Simulation summary

Task: estimate the DFT-PBE result for GeBiGaTe₄ (space group P2).
Answer: calculated Eg 0.00 eV

Task: estimate the DFT (LDA) result for W₂Mo₂S₃Se₅ (space group P3m1).
Answer: calculated Eg 0.47 eV

Task: estimate the DFT-r2SCAN result for SnSi₃C₂Ge₂ (space group Cmm2) (at 5 GPa).
Answer: calculated Eg 0.00 eV

Q: What does DFT-r2SCAN give for rutile germanium(IV) oxide (at 5 GPa)?
A: The calculated Eg is 2.48 eV.
In the lab, GeO2 (rutile, P42/mnm) at ambient pressure shows a band gap of 4.68 eV.